* lithium hexafluorostannate (P-31m), +1% [11-20] uniaxial strain, lateral dimensions fixed: GGA-PBEsol mean electron effective mass 0.79 m_e
* dimanganese diphosphate (P21/c), (001)-plane biaxial strain: +0.8%: DFT-LDA (remark: not the ground state) mean electron effective mass 2.93 m_e
* w-boron nitride (P63mc), +3% [0001] uniaxial strain, lateral dimensions fixed: DFT-LDA mean electron effective mass 0.42 m_e
* Cu2GaAlSe4 (I-4): rSCAN mean electron effective mass 0.11 m_e
* InGa3Se3S (P3m1), external pressure of 1.5 GPa: r2SCAN+D3(BJ) mean electron effective mass 0.17 m_e
* ZnO (F-43m), -1.5% biaxial strain in the (111) plane: r²SCAN mean electron effective mass 0.18 m_e; vs lab value: unstrained ZnO (hexagonal (C6v), P63mc): electron mass = 0.28 m_e (single crystal)
* NaLiNb2O6 (R3), (0001)-plane biaxial strain: -2.4%: GLLB-SC (remark: doubtful) mean electron effective mass 1.53 m_e
* Ba3Sn2TiO9 (P4/mmm), (100)-plane biaxial strain: +1.6%: BLYP mean electron effective mass 0.21 m_e
* ZnCdIn4Se8 (C2), +1% uniaxial strain along [001]: r²SCAN mean electron effective mass 0.15 m_e
* InGaAlP3 (Cm), +1% [010] uniaxial strain, lateral dimensions fixed: GGA-PBEsol mean electron effective mass 0.36 m_e
* LiLaTi2O6 (I-42m), external pressure of 9 GPa: mBJ mean electron effective mass 0.99 m_e
* YInAlN3 (P3m1), under biaxial strain of -3% in the (0001) plane, other dimensions fixed: GGA-PBEsol mean electron effective mass 0.43 m_e
* Na3GaF6 (Fm-3m), on the lattice of Na3InF6: SCAN mean electron effective mass 0.57 m_e
* Sc3InAl2N6 (Cm): GGA-PBEsol mean electron effective mass 0.49 m_e
* PbFCl-type SrFBr: GGA-PBEsol mean electron effective mass 0.50 m_e
* ScNbO4 (Cmmm), +1.2% biaxial strain in the (010) plane: GGA-PBEsol mean electron effective mass 0.82 m_e